Calculated properties

r²SCAN predicts that P substituting for As in CdZnAs4 [F222] (1 in 16) has a lattice parameter a of 4.535 Å, a b-axis length of 10.80 Å, a unit-cell edge length c of 11.35 Å, a ⟨dNN⟩ (dopant site, 4-fold coordination) of 2.438 Å and a relative variation of the volume per atom of -0.851 %.
PBE predicts that MnZn [Pm-3m, No. 221] has a net magnetization of 1.39 Bohr magnetons per atom.
PET-MAD-S 1.6 (machine-learned potential) predicts that a (11-20)-oriented surface of Zr2AlC MAX phase (8.2 Å film) has an E_surf of 2.08 J/m2.
PBEsol gives a (100)-oriented surface of Zr3Ga2 [P4/mbm, No. 127] (10.9 Å film) a mean NN distance of 2.711 Å, an extent of the slab's atomic coordinates along the surface normal of 9.501 Å and a shortest nearest-neighbor distance of 2.578 Å.
r²SCAN predicts that Cd-site In (InCd) in CdHgZnTe3 [P3m1, No. 156] (1 in 4) has a lattice parameter a of 4.551 Å, a unit-cell edge length c of 11.21 Å, a ⟨dNN⟩ (dopant site, 4-fold coordination) of 2.875 Å and a relative variation of the volume per atom of 1.399 %.
PET-OMat-S (machine-learned potential) predicts that Hf4Zr2Ni3Pt3Ge6 [Pmm2, No. 25] has a bulk elastic modulus of 139 GPa.
AM05 predicts that Si-site In (InSi) in CaAl2Si2 [P-3m1, No. 164] (1 in 12) has an electronic density of states near the Fermi level (within about 0.4 eV) of 0.207 states/eV per atom.
PET-MAD-S 1.6 (machine-learned potential) gives a (100)-oriented surface of AlB2N2P [Imm2, No. 44] (5.1 Å film) an E_surf of 1.50 J/m2.
HSE06 gives a (100)-oriented surface of B2Te5 [I4/m, No. 87] (16.0 Å film) a VBM depth below vacuum of 5.44 eV.
PBEsol predicts that Al-site Si (SiAl) in ScAlN2 [C2/m, No. 12] (under +1% of biaxial strain in the (001) plane ({311} on the underlying cubic axes), 1 in 8) has a calculated largest spacing between adjacent energy levels near the Fermi level of 0.719 eV and a calculated E_LUMO − E_HOMO of 0.000 eV.
PBE gives B3N2P [Cm] a lattice parameter a of 10.47 Å, a b-axis length of 2.777 Å and a unit-cell edge length c of 6.694 Å.
PBEsol gives a (100)-oriented surface of TaWO4 [Cmmm, No. 65] (3.5 Å film) an E_surf of 1.37 J/m2.
SevenNet-l3i5 (machine-learned potential) predicts that BaSrF2Cl2 [Imma] has a bulk elastic modulus of 40 GPa.
PBE predicts that a neutral Si vacancy (VSi) in β-Lu2Si2O7 (33-atom cell) has a mean radial shift ⟨Δr⟩ of the defect's first neighbours (negative if inward) of 0.140 Å and a maximum change in position of a host atom of 0.476 Å.
HSE06@PBE gives a (100)-oriented surface of tetragonal HfO2 (19.7 Å film) a calculated Eg of 5.49 eV. Measurements on bulk HfO2 (phase not stated) find a band gap of 5.6 eV.
PBE0@PBE gives a (100)-oriented surface of SnSi2Ge3 [I-4m2, No. 119] (6.1 Å film, hydrogen-capped) an E_vac − E_CBM of 2.80 eV.